Calculated properties

At the PBEsol+D3 level, Al$_{3}$P$_{2}$As (P3m1) shows a conduction-band effective mass of 0.32 m_e.
According to PBE, Al$_{6}$P$_{2}$NAs$_{3}$ (P31m) (lattice parameters set to Ga$_{6}$P$_{2}$NAs$_{3}$ values) has an average nearest-neighbor distance ⟨d$_{NN}$⟩ of 2.233 angstrom and an Al-site bond distance averaged over the first neighbor shell of 2.275 angstrom.
According to MEAM (force field), dhcp aluminium (+3% (0001) biaxial strain) has an E(ε) − E(0) of 11.21 meV per atom and a half-trace of the in-plane stress tensor (compression negative) of 3.351 GPa.
At the GFN1-xTB (tight binding) level, InGa$_{4}$AlN$_{6}$ (P3m1) shows a G$_{H}$ of 46.36 GPa, an E$_{VRH}$ of 119.5 GPa, a c$_{11}$ of 159.5 GPa, a c$_{12}$ of 63.48 GPa, a c$_{13}$ of 53.96 GPa and a c$_{33}$ of 190.6 GPa.